First-principles data

| compound | symmetry | functional | remark | result |
|---|---|---|---|---|
| P6_3/mmc Ti (0001) on P-4m2 InGaAs2 (100) [zincblende (110)] | - | r2SCAN+rVV10 with HSE06 band edges | this method failed a lab check: a barrier's change between two metals on one substrate | Schottky barrier height for electrons -0.231 eV; Schottky barrier height for holes 0.790 eV |
| film of P6/mmm ThIr5 (0001) on R3m InSe (0001) | - | r2SCAN+rVV10 | this method failed a lab check: work of separation | work of separation 1.33 J m⁻² |
| P4_132 Nb3Al2C (100) on Pbca HfO2 (001), fit 2 | - | r2SCAN+rVV10 with HSE06 band edges | this method failed a lab check: a barrier's change between two metals on one substrate | Schottky barrier height for electrons 1.50 eV; Schottky barrier height for holes 4.51 eV |
| SiN2 | Pa-3 | r²SCAN | - | magnetization M 0.0 μB/atom |
| P-4m2 AlInP2 (100) [zincblende (110)]/Fd-3m Ge (110) stack | - | r2SCAN+rVV10 with HSE06 band edges | - | ΔE_v (AlInP2 relative to Ge) -1.37 eV; ΔE_c (AlInP2 relative to Ge) 0.149 eV |
| F-43m SiGe (110)/Fm-3m CaF2 (110) stack | - | r2SCAN+rVV10 with HSE06 band edges | - | ΔE_v (SiGe relative to CaF2) 7.42 eV; ΔE_c (SiGe relative to CaF2) -1.06 eV |
| film of F-43m ZnSe (100) on F-43m GaAs (100), fit 2 | - | r2SCAN+rVV10 | - | shortest interfacial contact distance 2.39 angstrom; interfacial dipole 0.643 eV |
| P63mc PbI2(0001) [4H polytype] on F-43m CdTe(111)A, fit 2 | - | r2SCAN+rVV10 with HSE06 band edges | - | ΔE_v (PbI2 relative to CdTe) -1.81 eV; ΔE_c (PbI2 relative to CdTe) -0.905 eV |